First-principles data

- uncovered Mo(110) surface, reaction OMe* → O* + CH3* (ligand's decomposition on a metal; following MeOH → OMe* + H), surface cell area 1.12 nm²: r2SCAN+rVV10 (remark: a structure isn't fully relaxed) transition-state interatomic distance of the O–C bond broken in the reaction 1.96 Å, lower bound on the TS imaginary frequency 678 1/cm